Computed values

Zn2HfSnO6 (R3, rhombohedral), 1 + 1 superlattice
functional: SevenNet-0+D3(BJ) (machine-learned potential)
ΔHf: -2.18 eV per atom

LiPdCu6 (P4/mmm, tetragonal), 1 + 1 superlattice
functional: HSE03+SOC
density of states within about 0.4 eV of the Fermi energy: 0.208 states/eV per atom

PdAg4 (Immm, orthorhombic)
functional: DFT-PBEsol
ΔHf: -0.03 eV per atom

HfNbPt2Si2 (Pmn21)
functional: DFT-r2SCAN
ΔHf: -1.02 eV per atom